Simulation summary

Task: estimate the r2SCAN result for monoclinic lithium thallium mercury telluride LiTlHgTe2(001) surface (C2/m, #12) (9.1 Å thick).
Answer: electron affinity 3.47 eV